Calculated properties

Task: estimate the MACE-MPA-0 (machine-learned potential) result for GaIn3Ba2O8 (R-3m) (remark: doubtful: the cell and its end members may not have kept one structure).
Answer: energy of mixing from BaIn2O4 and BaGa2O4 in the Fd-3m structure 4.775 meV/atom